First-principles data

## ZrTeSe4 (space group C2/m, No. 12), nanosheet, 2-layer
rVV10 results
ionization potential: 5.73 eV

## MgCd4Se5 (space group Cm), (010) surface, 8.6 Å film
r2SCAN+D4 results
ionization potential: 6.10 eV

## SnSiGe2(10-10) (space group P-3m1, No. 164), H-capped slab of thickness 14.3 Å
r2SCAN results
ionization potential: 4.40 eV

## NaCuZrTe3(100) (space group Pnma, No. 62), thickness t = 14.7 Å
r2SCAN+D3(BJ) results
ionization potential: 3.58 eV

## ScAgTe2(11-20) (space group R3m, No. 160), thickness t = 6.3 Å
HSE06 results
ionization potential: 5.67 eV

## InGaN2, (100) film, about 8 Å thick ({11-20} on the underlying hexagonal axes)
vdW-DF3-opt2 results
ionization potential: 5.67 eV

## InBiS, Se at the S position (Se_S) in a sheet, 1 out of 12
HISS results
ionization potential: 5.33 eV

## CdAl4As4Se(11-20) (space group R3m, No. 160), thickness t = 8.1 Å
LDA results
ionization potential: 5.65 eV

## Ba2MgSO6 (space group Fm-3m), (110) surface, 5.5 Å film
PBEsol results
ionization potential: 4.75 eV

## Ga2AlSb3(100) (space group Cmc21, No. 36), thickness t = 13.0 Å
PBEsol results
ionization potential: 4.73 eV

## MgCu2SiSe3Te(010) (space group Cm, No. 8), thickness t = 8.2 Å
PBEsol+U results
ionization potential: 5.68 eV

## MgCuAs(11-20) (space group P3m1, No. 156), thickness t = 4.1 Å
PBEsol results
ionization potential: 4.71 eV